Calculated properties

crystal & space group & system & functional & result \\
\hline
CsMn$_{4}$NCl$_{6}$ & Pm & - & r2SCAN+U+rVV10 & crystal density 3.27 g/cm^3; energy relative to the most stable decomposition products 34 meV per atom \\
BaRh2Ge2As4 & P2/m & no spin & DFT (r2SCAN) & crystal density 6.71 g/cm^3; atomisation energy per atom 3.95 eV/atom; total DOS at the Fermi energy 0.439 per eV per atom \\
Ni$_{2}$GaAlS$_{5}$ & P4/nmm & - & r2SCAN+rVV10 & crystal density 3.71 g/cm^3; energy relative to the most stable decomposition products 148 meV per atom; atomisation energy per atom 4.21 eV/atom \\
ScNi2Al2Si & Cmmm & no spin & DFT (r2SCAN) & crystal density 4.70 g/cm^3; atomisation energy per atom 4.87 eV/atom; total DOS at the Fermi energy 0.511 per eV per atom \\
CuGeC & P3 & - & DFT (r2SCAN) & crystal density 5.53 g/cm^3; energy relative to the most stable decomposition products 68 meV per atom \\
Ga$_{2}$RuO$_{5}$(O$_{2}$) & P1 & - & r2SCAN+rVV10 & crystal density 5.05 g/cm^3; energy relative to the most stable decomposition products 54 meV per atom; atomisation energy per atom 4.68 eV/atom; total DOS at the Fermi energy 0.09 per eV per atom \\
Y$_{2}$Mn$_{3}$Ni & P6$_{3}$/mmc & - & DFT (r2SCAN) & crystal density 6.03 g/cm^3; energy relative to the most stable decomposition products 63 meV per atom; atomisation energy per atom 3.89 eV/atom; total DOS at the Fermi energy 0.90 per eV per atom \\
YGa3O6 & P21/c & - & DFT (r2SCAN) & crystal density 5.48 g/cm^3; energy relative to the most stable decomposition products 70 meV per atom; atomisation energy per atom 5.47 eV/atom \\
Mg$_{3}$B$_{2}$N$_{4}$ & Immm & - & DFT (r2SCAN) & crystal density 2.75 g/cm^3; energy relative to the most stable decomposition products 167 meV per atom; atomisation energy per atom 5.03 eV/atom \\
Au$_{5}$VO$_{4}$ & P-1 & - & r2SCAN+U & crystal density 11.55 g/cm^3; energy relative to the most stable decomposition products 44 meV per atom; total DOS at the Fermi energy 0.12 per eV per atom \\
Y3MgSn2 & Immm & - & DFT (r2SCAN) & crystal density 5.28 g/cm^3; energy relative to the most stable decomposition products 35 meV per atom; atomisation energy per atom 4.14 eV/atom; total DOS at the Fermi energy 0.51 per eV per atom \\
Mn$_{2}$Ir & P4/mmm & - & DFT (r2SCAN) & crystal density 12.04 g/cm^3; energy relative to the most stable decomposition products -8 meV per atom; atomisation energy per atom 4.92 eV/atom; total DOS at the Fermi energy 0.49 per eV per atom \\
CsLiMgH4 & I4/mmm & - & DFT (r2SCAN) & crystal density 2.84 g/cm^3; energy relative to the most stable decomposition products 80 meV per atom; atomisation energy per atom 2.20 eV/atom \\
ThFe2Ge2 & I4/mmm & - & DFT (r2SCAN) & crystal density 9.21 g/cm^3; energy relative to the most stable decomposition products -7 meV per atom; atomisation energy per atom 5.03 eV/atom; total DOS at the Fermi energy 0.36 per eV per atom \\
K$_{3}$SbSe$_{4}$ & R3c & - & r2SCAN+rVV10 & crystal density 3.67 g/cm^3; energy relative to the most stable decomposition products -30 meV per atom; atomisation energy per atom 3.07 eV/atom \\
FeCoAl$_{3}$ & P4mm & - & DFT (r2SCAN) & crystal density 5.39 g/cm^3; energy relative to the most stable decomposition products 15 meV per atom; atomisation energy per atom 4.38 eV/atom; total DOS at the Fermi energy 0.16 per eV per atom \\